Relaxed structures from a DFT study of Al on In's site near the interface of amorphous Al2O3 on amorphous In3GaZn2O8

They can include metastable forms and reference structures, such as a clean host or a free molecule. Learned potentials proposed many of the starting structures, and made any amorphous part.

A periodic cell (Al53Ga10In29O158Zn20), relaxed in r2SCAN:
270
Lattice="11 0 0 0 11 0 0 0 26.1985" pbc="T T T"
O 7.542 9.493 0.226
O 0.336 10.082 0.178
In 8.231 3.537 0.387
O 5.524 7.163 0.614
In 2.543 3.712 0.676
Zn 3.628 0.337 0.776
Zn 7.007 0.279 0.823
O 9.223 5.188 0.991
Ga 5.709 5.268 1.043
In 3.438 7.438 1.078
O 1.298 7.745 1.135
In 9.402 9.123 1.059
O 5.964 3.189 1.153
O 3.842 5.195 1.434
In 0.076 6.042 1.384
Zn 0.018 2.322 1.649
O 9.139 2.24 1.694
O 3.253 9.671 1.709
O 3.276 2.007 1.948
Zn 1.316 9.763 1.948
O 1.021 3.886 2.269
O 5.847 0.146 2.387
O 9.413 7.489 2.361
O 8.835 10.562 2.507
O 0.817 0.734 2.636
O 6.528 5.616 2.73
Zn 8.467 5.699 2.712
In 5.312 2.141 2.812
O 3.877 7.249 3.13
Ga 2.306 1.489 3.501
Zn 8.845 2.71 3.517
Zn 4.106 5.192 3.455
In 4.233 9.408 3.542
O 0.529 6.455 3.552
O 0.217 9.378 3.591
Ga 10.225 10.992 3.649
O 7.139 1.968 3.964
O 9.419 4.478 4.019
Ga 10.174 7.701 4.067
O 6.122 8.914 4.144
In 7.22 10.687 4.078
Zn 2.256 7.073 4.247
O 3.554 0.331 4.266
O 4.683 3.517 4.265
In 0.619 4.39 4.29
In 6.453 6.884 4.504
O 10.065 1.546 4.626
O 2.594 5.239 4.81
O 1.749 2.522 4.94
O 8.538 7.124 4.962
O 2.854 8.701 5.161
O 8.973 10.16 5.31
Zn 1.119 9.492 5.354
O 6.881 4.954 5.638
In 6.316 2.837 5.687
O 10.853 8.035 5.845
Zn 4.356 0.381 6.016
O 6.384 0.429 5.978
O 4.952 6.796 5.963
In 3.128 3.793 6.146
In 8.96 4.882 6.097
O 0.121 4.775 6.298
In 9.124 0.99 6.412
Zn 1.033 1.639 6.59
O 4.501 2.244 6.611
In 8.926 8.387 6.781
O 1.007 10.689 6.82
O 8.081 2.913 6.854
Zn 0.356 6.521 7.047
In 3.802 8.12 6.986
Zn 5.799 5.535 7.14
O 4.339 10.134 7.542
O 10.452 2.085 7.646
O 9.358 6.352 7.617
O 7.091 8.638 7.672
O 2.112 2.735 7.847
O 1.733 7.742 7.847
O 4.181 4.618 7.926
In 6.482 10.653 8.001
O 8.436 0.272 8.23
Ga 0.844 9.484 8.177
In 4.084 2.497 8.647
O 10.168 8.936 8.647
In 8.231 2.211 8.938
O 6.609 5.709 8.851
O 6.145 1.751 9.047
O 4.36 7.715 9.02
In 0.393 2.992 9.198
Zn 8.558 5.636 9.211
In 6.541 7.799 9.517
In 3.966 9.811 9.702
O 9.289 3.893 9.756
In 4.569 5.465 9.848
Zn 1.975 7.543 9.821
O 1.824 9.668 9.752
O 3.655 0.886 9.95
O 6.046 9.837 10.121
O 0.088 1.171 10.391
Ga 9.967 8.286 10.361
O 1.616 4.017 10.469
O 8.428 7.268 10.462
Zn 1.857 0.513 10.604
O 4.436 3.433 10.614
O 0.316 7.123 10.818
Zn 5.537 1.686 10.865
O 2.991 6.443 11.022
O 8.432 1.545 11.072
O 5.841 6.461 11.223
Al 9.862 0.563 11.488
Ga 2.875 3.188 11.606
O 9.871 9.745 11.648
In 8.93 3.406 11.834
O 3.743 9.444 11.908
In 1.204 5.553 11.969
O 2.278 1.564 12.246
Zn 7.609 6.739 12.249
Zn 5.738 10.166 12.167
In 4.422 7.393 12.345
O 5.587 1.018 12.582
O 10.72 3.964 12.558
O 7.811 4.822 12.78
O 2.84 4.425 12.925
O 6.225 8.461 12.865
O 10.254 1.074 13.171
Ga 9.995 9.008 13.384
Ga 1.033 1.481 13.569
O 8.72 7.691 13.589
In 2.587 9.455 13.653
O 0.685 8.456 13.844
O 3.371 7.513 14.048
O 0.716 5.752 14.064
Ga 6.078 1.672 14.225
O 5.629 3.58 14.244
O 7.866 2.408 14.336
Al 7.319 4.162 14.334
Al 10.93 4.224 14.276
Zn 3.887 4.349 14.45
O 1.57 0.025 14.534
O 0.949 2.87 14.747
In 7.163 8.717 14.669
O 6.544 10.725 14.768
O 9.47 9.972 14.915
Al 0.742 7.152 15.049
In 9.235 1.071 15.244
O 9.548 4.429 15.358
O 7.267 5.599 15.448
O 3.154 9.389 15.749
O 4.089 5.775 15.912
Al 3.678 7.64 15.878
O 5.364 1.582 16.039
Al 8.955 6.002 16.045
O 10.203 7.294 15.962
O 5.66 7.708 15.966
O 3.066 3.53 16.266
O 1.958 6.894 16.257
Al 1.926 10.547 16.269
Al 9.791 9.008 16.417
Al 6.27 0.125 16.47
Al 1.275 2.652 16.54
Al 5.771 5.895 16.469
O 10.445 2.074 16.7
Al 2.427 5.204 16.712
O 8.086 8.517 16.67
O 7.977 0.409 16.895
O 2.121 1.163 16.884
O 0.366 9.763 16.921
Al 4.593 2.879 16.979
O 0.725 4.352 17.008
Al 9.801 3.674 17.266
O 5.733 4.221 17.288
O 5.539 9.855 17.429
Al 6.55 8.29 17.535
O 8.907 5.259 17.662
O 8.069 2.95 17.771
O 3.887 7.764 17.884
O 6.624 6.454 18.008
Al 7.279 4.495 18.15
O 2.635 10.292 18.225
Al 7.974 1.325 18.394
Al 4.112 9.421 18.359
O 4.21 2.079 18.481
O 2.589 5.324 18.464
Al 2.567 1.168 18.73
Al 0.877 9.679 18.669
O 1.462 2.621 18.773
Al 2.713 6.992 18.957
O 6.486 0.686 19.137
O 10.239 3.554 19.113
Al 1.117 4.416 19.074
O 1.346 8.058 19.159
O 10.158 9.161 19.222
O 6.837 8.59 19.282
O 9.353 0.969 19.423
O 0.073 5.823 19.422
O 0.817 0.268 19.54
Al 10.91 1.921 19.517
Al 7.223 6.86 19.736
O 7.496 4.791 19.898
Al 9.453 5.097 19.885
Al 10.674 7.499 19.894
Al 5.081 1.611 19.981
O 8.94 6.872 20.036
O 4.534 9.414 20.146
Al 6.38 10.051 20.298
Al 9.484 10.405 20.257
O 3.348 0.942 20.424
O 3.424 6.834 20.559
O 1.826 4.361 20.9
O 5.926 6.45 20.895
O 5.913 2.892 20.975
O 7.976 10.268 21.068
O 0.448 1.957 21.259
Al 6.129 4.69 21.331
Al 4.818 7.822 21.309
O 5.577 0.425 21.37
Al 0.963 0.245 21.461
O 2.077 9.868 21.533
Al 3.79 10.535 21.486
O 9.843 4.681 21.583
Al 2.932 5.543 21.645
O 0.146 7.491 21.609
O 10.426 10.437 21.721
O 6.155 8.85 21.974
Al 1.36 3.147 22.094
O 4.348 4.62 22.206
Al 6.501 1.734 22.315
Al 1.691 8.203 22.384
Al 0.09 5.803 22.498
O 3.61 8.314 22.59
O 8.165 2.334 22.679
Al 7.542 9.63 22.658
O 7.174 4.894 22.833
O 1.864 6.345 22.8
O 2.75 2.465 23.009
Al 8.828 4.158 22.955
O 0.607 4.084 23.337
O 3.979 10.959 23.288
O 1.022 0.467 23.42
Al 10.428 10.025 23.417
Al 4.125 3.454 23.527
O 8.956 8.931 23.46
O 7.004 0.123 23.561
O 5.57 2.441 23.688
O 9.764 5.919 23.719
O 0.728 8.848 23.848
Al 2.654 0.908 23.885
O 4.965 6.442 24.078
Al 6.518 5.777 24.241
Al 4.109 7.914 24.215
Al 8.548 1.559 24.253
Al 9.198 7.403 24.403
Al 5.398 10.81 24.356
O 9.822 0.353 24.541
O 9.33 3.388 24.592
O 7.51 7.135 24.847
O 5.343 9.107 24.823
Al 0.061 3.845 24.977
Al 0.527 0.616 25.342
O 3.973 3.398 25.31
O 2.771 8.041 25.331
O 2.345 0.638 25.558
O 7.445 1.804 25.637
Al 5.655 2.59 25.594
O 6.552 4.615 25.577
Al 0.984 8.425 25.61
O 5.169 0.781 25.82
O 10.231 7.779 25.771
Al 6.505 8.226 25.842
O 0.433 2.326 25.872
O 1.005 4.951 25.977

A periodic cell (Al53Ga10In29O158Zn20, charge -1, net moment 1 μB), relaxed in r2SCAN:
270
Lattice="11 0 0 0 11 0 0 0 26.1985" pbc="T T T"
O 7.588 9.529 0.218
O 0.337 10.07 0.161
In 8.204 3.554 0.361
O 5.525 7.191 0.6
In 2.547 3.699 0.678
Zn 3.648 0.327 0.776
Zn 7.376 0.372 1.018
O 9.262 5.148 0.993
Ga 5.705 5.285 1.029
In 9.431 9.076 1.046
O 5.96 3.199 1.129
In 3.439 7.446 1.079
O 1.296 7.737 1.125
O 3.838 5.205 1.419
In 0.106 6.009 1.397
Zn 10.968 2.303 1.649
O 9.062 2.184 1.658
O 3.253 9.669 1.71
O 3.272 2.007 1.941
Zn 1.314 9.775 1.942
O 5.923 0.176 2.345
O 0.988 3.868 2.254
O 9.415 7.463 2.353
O 8.832 10.567 2.455
O 0.804 0.728 2.624
O 6.531 5.62 2.708
Zn 8.467 5.688 2.694
In 5.32 2.137 2.792
O 3.866 7.238 3.13
Zn 4.11 5.187 3.448
Ga 2.3 1.48 3.492
Zn 8.832 2.716 3.498
O 0.528 6.441 3.552
O 0.195 9.368 3.572
In 4.21 9.386 3.559
Ga 10.199 10.978 3.657
O 7.14 1.975 3.971
O 9.412 4.475 4.006
Ga 10.171 7.683 4.065
O 6.115 8.906 4.121
In 7.186 10.69 4.096
O 3.565 0.329 4.247
O 4.687 3.513 4.245
In 0.611 4.367 4.289
Zn 2.252 7.057 4.264
In 6.451 6.878 4.5
O 10.059 1.561 4.594
O 2.588 5.22 4.792
O 1.748 2.51 4.937
O 8.536 7.131 4.959
O 2.836 8.695 5.162
Zn 1.103 9.492 5.342
O 8.976 10.181 5.264
O 6.877 4.963 5.633
In 6.303 2.849 5.681
O 10.85 8.033 5.841
Zn 4.34 0.384 6.016
O 6.368 0.426 5.979
O 4.941 6.799 5.958
In 8.956 4.877 6.095
In 3.117 3.796 6.154
O 0.116 4.771 6.293
In 9.124 1.01 6.392
Zn 1.043 1.628 6.596
O 4.491 2.246 6.606
O 8.073 2.919 6.85
In 8.926 8.384 6.782
O 1.002 10.682 6.816
In 3.791 8.117 6.994
Zn 5.79 5.54 7.138
Zn 0.354 6.514 7.052
O 4.329 10.136 7.543
O 10.454 2.082 7.636
O 9.358 6.354 7.613
O 7.088 8.641 7.665
O 2.11 2.733 7.853
O 4.179 4.617 7.93
O 1.724 7.737 7.857
In 6.477 10.656 8.001
O 8.436 0.274 8.207
Ga 0.842 9.481 8.179
In 4.086 2.495 8.649
O 10.161 8.94 8.651
O 6.606 5.714 8.849
In 8.227 2.208 8.934
O 4.359 7.716 9.033
O 6.142 1.745 9.05
In 0.387 3 9.192
Zn 8.553 5.639 9.204
In 6.54 7.801 9.515
O 9.293 3.897 9.747
In 3.961 9.816 9.7
Zn 1.97 7.546 9.832
O 1.816 9.671 9.76
In 4.566 5.467 9.851
O 3.652 0.891 9.961
O 6.047 9.838 10.125
O 0.081 1.182 10.403
Ga 9.963 8.289 10.363
O 1.615 4.015 10.476
O 8.426 7.269 10.467
Zn 1.849 0.516 10.605
O 4.441 3.434 10.624
O 0.312 7.133 10.841
Zn 5.54 1.694 10.874
O 2.987 6.445 11.035
O 8.426 1.548 11.081
O 5.844 6.454 11.233
Al 9.856 0.569 11.497
Ga 2.875 3.183 11.605
O 9.864 9.749 11.658
In 8.925 3.425 11.814
O 3.746 9.449 11.915
In 1.201 5.549 11.97
Zn 7.607 6.739 12.249
Zn 5.744 10.167 12.15
O 2.28 1.559 12.255
In 4.423 7.4 12.343
O 5.59 1.016 12.593
O 10.714 3.962 12.565
O 7.814 4.823 12.797
O 2.83 4.413 12.935
O 6.23 8.466 12.869
O 10.252 1.072 13.186
Ga 9.996 9.002 13.385
Ga 1.032 1.481 13.572
O 8.725 7.681 13.604
In 2.588 9.459 13.653
O 0.686 8.459 13.862
O 0.716 5.749 14.076
O 3.377 7.516 14.055
Ga 6.08 1.666 14.234
O 5.626 3.576 14.26
Al 7.316 4.156 14.342
Al 10.929 4.222 14.279
O 7.861 2.406 14.366
Zn 3.888 4.352 14.446
O 1.569 0.027 14.544
In 7.167 8.719 14.669
O 0.946 2.868 14.756
O 6.549 10.725 14.784
O 9.47 9.967 14.921
Al 0.746 7.15 15.056
In 9.242 1.068 15.246
O 9.559 4.429 15.377
O 7.27 5.589 15.464
O 3.156 9.389 15.758
O 4.09 5.773 15.917
Al 3.681 7.64 15.878
O 10.209 7.291 15.977
O 5.663 7.704 15.971
O 5.366 1.578 16.053
Al 8.958 6.002 16.052
O 3.066 3.528 16.274
O 1.962 6.892 16.265
Al 1.926 10.547 16.272
Al 9.794 9.006 16.419
Al 6.278 0.125 16.483
Al 1.278 2.651 16.545
Al 5.771 5.892 16.474
O 10.449 2.072 16.712
Al 2.431 5.202 16.717
O 8.089 8.511 16.676
O 7.987 0.405 16.905
O 2.122 1.161 16.894
O 0.367 9.764 16.928
Al 4.594 2.877 16.985
O 0.731 4.351 17.02
Al 9.805 3.675 17.267
O 5.731 4.221 17.3
O 5.543 9.852 17.434
Al 6.553 8.287 17.537
O 8.91 5.261 17.673
O 8.07 2.952 17.775
O 3.892 7.762 17.889
O 6.625 6.452 18.012
Al 7.28 4.496 18.154
O 2.638 10.29 18.233
Al 7.979 1.328 18.398
Al 4.115 9.419 18.362
O 4.208 2.078 18.487
O 2.595 5.323 18.47
Al 2.566 1.166 18.738
Al 0.881 9.681 18.674
O 1.467 2.623 18.781
Al 2.715 6.992 18.959
O 6.488 0.688 19.133
O 10.242 3.555 19.115
Al 1.12 4.416 19.076
O 1.347 8.056 19.157
O 10.162 9.164 19.227
O 6.842 8.589 19.282
O 9.357 0.974 19.429
O 0.075 5.825 19.419
O 0.821 0.273 19.54
Al 10.915 1.924 19.521
Al 7.225 6.86 19.738
O 7.498 4.794 19.9
Al 9.455 5.098 19.879
Al 10.676 7.5 19.894
Al 5.082 1.609 19.984
O 8.942 6.874 20.035
O 4.538 9.414 20.147
Al 6.382 10.049 20.3
Al 9.489 10.409 20.26
O 3.348 0.94 20.431
O 3.422 6.839 20.564
O 1.823 4.363 20.905
O 5.925 6.452 20.89
O 5.915 2.894 20.969
O 7.979 10.27 21.066
O 0.453 1.96 21.26
Al 6.128 4.692 21.334
Al 4.821 7.822 21.316
O 5.581 0.425 21.366
Al 0.974 0.25 21.468
O 2.077 9.862 21.521
Al 3.791 10.53 21.493
O 9.845 4.68 21.576
Al 2.933 5.545 21.648
O 0.151 7.488 21.606
O 10.434 10.444 21.719
O 6.163 8.85 21.97
Al 1.364 3.147 22.103
O 4.35 4.619 22.196
Al 6.503 1.737 22.313
Al 1.697 8.204 22.382
Al 0.091 5.8 22.495
O 3.615 8.327 22.59
O 8.168 2.34 22.668
Al 7.544 9.636 22.659
O 7.175 4.907 22.831
O 1.865 6.345 22.802
O 2.757 2.472 23.017
Al 8.827 4.167 22.952
O 0.6 4.084 23.339
O 3.986 10.959 23.285
O 1.039 0.47 23.412
O 8.965 8.935 23.446
Al 10.435 10.026 23.413
Al 4.135 3.465 23.529
O 7.009 0.134 23.551
O 5.582 2.458 23.68
O 9.75 5.922 23.701
O 0.737 8.851 23.839
Al 2.67 0.913 23.901
O 4.968 6.453 24.041
Al 8.54 1.556 24.243
Al 6.524 5.809 24.237
Al 4.125 7.929 24.217
Al 9.197 7.408 24.389
Al 5.408 10.823 24.371
O 9.826 0.357 24.524
O 9.322 3.395 24.582
O 7.51 7.171 24.842
O 5.361 9.118 24.817
Al 0.054 3.839 24.982
Al 0.524 0.615 25.34
O 3.981 3.42 25.304
O 2.78 8.048 25.324
O 2.329 0.649 25.568
O 7.442 1.795 25.631
Al 5.636 2.55 25.599
O 6.573 4.669 25.581
Al 0.993 8.417 25.601
O 10.248 7.759 25.745
O 5.1 0.812 25.776
O 0.395 2.317 25.876
Al 6.526 8.273 25.863
O 1.02 4.939 25.965

A periodic cell (Al53Ga10In29O158Zn20), relaxed in HSE06:
270
Lattice="11 0 0 0 11 0 0 0 26.1985" pbc="T T T"
O 7.54 9.486 0.223
O 0.328 10.078 0.171
In 8.234 3.538 0.381
O 5.515 7.181 0.595
In 2.563 3.72 0.692
Zn 3.63 0.34 0.773
Zn 6.987 0.269 0.804
O 9.234 5.171 1.008
Ga 5.719 5.294 1.035
O 5.984 3.196 1.14
In 3.44 7.455 1.067
O 1.301 7.736 1.112
In 9.389 9.118 1.051
O 3.858 5.201 1.426
In 0.067 6.055 1.363
Zn 0.028 2.313 1.634
O 9.147 2.257 1.688
O 3.253 9.672 1.718
Zn 1.312 9.771 1.94
O 3.295 2.004 1.953
O 1.054 3.849 2.283
O 9.434 7.489 2.341
O 5.863 0.175 2.39
O 8.842 10.542 2.515
O 0.824 0.73 2.642
O 6.53 5.651 2.722
Zn 8.475 5.696 2.722
In 5.343 2.157 2.796
O 3.858 7.25 3.111
Zn 4.106 5.18 3.446
Ga 2.316 1.489 3.498
Zn 8.856 2.69 3.518
O 0.526 6.441 3.532
O 0.219 9.377 3.595
In 4.206 9.392 3.557
Ga 10.228 10.986 3.644
O 7.144 1.967 3.978
O 9.421 4.466 4.026
Ga 10.181 7.699 4.052
O 6.106 8.924 4.113
In 7.214 10.687 4.08
O 4.704 3.506 4.246
Zn 2.255 7.051 4.239
O 3.521 0.298 4.281
In 0.623 4.388 4.279
In 6.459 6.906 4.5
O 10.063 1.522 4.634
O 2.605 5.22 4.812
O 1.759 2.519 4.94
O 8.53 7.147 4.931
O 2.848 8.67 5.17
O 8.949 10.166 5.331
Zn 1.121 9.476 5.361
O 6.887 4.958 5.643
In 6.319 2.85 5.677
O 10.839 8.028 5.833
Zn 4.365 0.395 6.013
O 6.378 0.422 5.978
O 4.98 6.836 5.965
In 8.962 4.857 6.091
In 3.115 3.784 6.156
O 0.117 4.781 6.272
In 9.114 0.996 6.419
Zn 1.041 1.624 6.588
O 4.511 2.264 6.607
In 8.921 8.379 6.763
O 1.023 10.673 6.827
O 8.074 2.911 6.856
Zn 0.339 6.521 7.04
In 3.798 8.122 6.99
Zn 5.792 5.547 7.134
O 4.351 10.129 7.54
O 10.46 2.08 7.632
O 9.338 6.341 7.588
O 7.117 8.648 7.692
O 2.118 2.732 7.85
O 1.728 7.737 7.845
O 4.176 4.623 7.924
In 6.485 10.646 7.991
O 8.414 0.303 8.232
Ga 0.844 9.474 8.181
In 4.088 2.502 8.641
O 10.17 8.928 8.649
O 6.591 5.726 8.851
In 8.193 2.218 8.952
O 4.353 7.723 9.014
O 6.128 1.762 9.069
In 0.383 2.961 9.194
Zn 8.543 5.65 9.197
In 6.532 7.802 9.515
O 9.259 3.894 9.742
O 1.838 9.665 9.743
In 3.967 9.814 9.689
In 4.564 5.472 9.842
Zn 1.965 7.545 9.825
O 3.658 0.885 9.941
O 6.031 9.826 10.115
O 0.101 1.163 10.392
Ga 9.957 8.297 10.368
O 1.56 4.02 10.469
O 8.419 7.277 10.461
Zn 1.868 0.499 10.623
O 4.39 3.446 10.601
O 0.306 7.133 10.829
Zn 5.469 1.694 10.883
O 2.984 6.433 11.014
O 8.463 1.572 11.085
O 5.819 6.477 11.215
Al 9.877 0.58 11.502
Ga 2.832 3.213 11.597
O 9.875 9.757 11.655
In 8.932 3.439 11.818
O 3.72 9.442 11.916
In 1.183 5.561 11.968
O 2.271 1.583 12.245
Zn 5.729 10.151 12.158
Zn 7.594 6.753 12.254
In 4.401 7.402 12.332
O 5.609 1.003 12.591
O 10.706 3.972 12.57
O 7.799 4.819 12.784
O 2.816 4.434 12.924
O 6.198 8.451 12.886
O 10.277 1.064 13.187
Ga 9.992 9.03 13.397
Ga 1.049 1.476 13.586
O 8.7 7.734 13.59
In 2.59 9.437 13.677
O 0.679 8.465 13.864
O 0.694 5.764 14.052
O 3.384 7.51 14.051
Ga 6.081 1.659 14.236
O 5.621 3.565 14.241
Al 7.304 4.15 14.333
Al 10.936 4.225 14.283
O 7.86 2.405 14.36
Zn 3.878 4.334 14.446
O 1.611 0.027 14.542
In 7.142 8.718 14.678
O 0.959 2.874 14.753
O 6.546 10.72 14.792
O 9.487 9.995 14.929
Al 0.733 7.149 15.054
In 9.231 1.08 15.258
O 9.567 4.427 15.376
O 7.273 5.578 15.458
O 3.149 9.37 15.765
O 4.093 5.766 15.919
Al 3.675 7.623 15.884
O 5.368 1.576 16.049
O 10.19 7.292 15.961
O 5.664 7.695 15.976
Al 8.959 5.986 16.053
O 1.956 6.871 16.249
O 3.072 3.525 16.273
Al 1.93 10.539 16.282
Al 9.789 9.009 16.41
Al 6.277 0.125 16.49
Al 1.275 2.65 16.548
Al 5.775 5.885 16.476
O 10.447 2.077 16.697
Al 2.436 5.194 16.725
O 8.082 8.534 16.667
O 7.981 0.423 16.903
O 2.114 1.158 16.896
O 0.368 9.752 16.927
Al 4.6 2.874 16.987
O 0.736 4.345 17.022
Al 9.81 3.672 17.275
O 5.74 4.216 17.297
O 5.542 9.847 17.435
Al 6.555 8.282 17.537
O 8.916 5.255 17.672
O 8.08 2.954 17.787
O 3.883 7.754 17.887
O 6.636 6.446 18.008
Al 7.287 4.497 18.153
O 2.635 10.288 18.226
Al 7.98 1.33 18.402
Al 4.111 9.412 18.353
O 4.212 2.075 18.487
O 2.589 5.321 18.474
Al 2.57 1.164 18.735
Al 0.878 9.674 18.673
O 1.466 2.616 18.783
Al 2.712 6.987 18.964
O 6.49 0.687 19.134
O 10.251 3.554 19.12
Al 1.117 4.412 19.077
O 1.349 8.054 19.165
O 10.167 9.158 19.23
O 6.831 8.575 19.283
O 9.363 0.97 19.423
O 0.077 5.821 19.428
O 0.819 0.264 19.544
Al 10.919 1.919 19.523
Al 7.227 6.849 19.738
O 7.498 4.795 19.901
Al 9.458 5.098 19.884
Al 10.677 7.496 19.897
Al 5.085 1.604 19.983
O 8.944 6.868 20.032
O 4.534 9.412 20.14
Al 6.379 10.044 20.293
Al 9.494 10.407 20.254
O 3.355 0.934 20.422
O 3.432 6.829 20.561
O 1.829 4.363 20.908
O 5.931 6.446 20.9
O 5.912 2.891 20.98
O 7.98 10.264 21.052
O 0.46 1.954 21.261
Al 6.132 4.687 21.339
Al 4.824 7.821 21.303
O 5.583 0.424 21.364
Al 0.967 0.243 21.461
O 2.079 9.868 21.536
Al 3.793 10.528 21.48
O 9.846 4.682 21.583
O 0.149 7.488 21.61
Al 2.936 5.544 21.651
O 10.428 10.442 21.72
O 6.157 8.858 21.96
Al 1.361 3.151 22.097
O 4.348 4.618 22.22
Al 6.506 1.735 22.316
Al 1.691 8.203 22.381
Al 0.093 5.803 22.491
O 3.613 8.319 22.58
Al 7.543 9.639 22.643
O 8.165 2.346 22.683
O 7.176 4.897 22.838
O 1.864 6.348 22.797
O 2.746 2.468 23.02
Al 8.835 4.175 22.96
O 0.607 4.089 23.339
O 3.98 10.965 23.277
O 1.023 0.463 23.416
O 8.952 8.937 23.448
Al 10.425 10.025 23.411
O 7.004 0.128 23.544
Al 4.127 3.446 23.532
O 5.568 2.432 23.689
O 9.761 5.926 23.706
O 0.724 8.849 23.843
Al 2.653 0.904 23.879
O 4.975 6.464 24.071
Al 8.56 1.576 24.248
Al 6.519 5.788 24.238
Al 4.112 7.929 24.207
Al 5.401 10.825 24.337
Al 9.2 7.411 24.387
O 9.823 0.357 24.526
O 9.338 3.395 24.592
O 7.514 7.145 24.834
O 5.347 9.123 24.806
Al 0.073 3.827 24.977
Al 0.529 0.604 25.326
O 3.98 3.394 25.315
O 2.776 8.053 25.324
O 2.346 0.622 25.547
O 7.45 1.814 25.625
Al 5.661 2.588 25.591
O 6.563 4.642 25.584
Al 0.982 8.432 25.602
O 5.177 0.778 25.813
O 10.226 7.787 25.759
Al 6.501 8.232 25.819
O 0.43 2.306 25.858
O 1.005 4.921 25.998
